Computed values

Within rev-vdW-DF2, the reaction BH3* → BH2* + H* on Ru(10-15) precovered with 2.4 Me-amd per nm² (1.69 nm² cell, Me-amd: N,N'-dimethylacetamidinate) (remark: this method missed its lab check on clean surfaces' barriers; any barrier to entering the layer is left out) is found to have an Ea,app (from the gas-phase reactant) of -2.61 eV. the reaction CH3CH2I* → CH2CH2I* + H* on Mo(110) precovered with 1.7 C6H6 per nm² (1.75 nm² cell) was studied in r2SCAN+rVV10//rev-vdW-DF2 (remark: the same calculation in rev-vdW-DF2 missed its lab check on clean surfaces' barriers; any barrier to entering the layer is left out; the saddle is mainly another motion than the bond's breaking; a reactant or product has no intact minimum; further bonds break past the saddle; the top lies below the separated reactants or products), where its Ea,app (from the gas-phase reactant) equals -1.43 eV.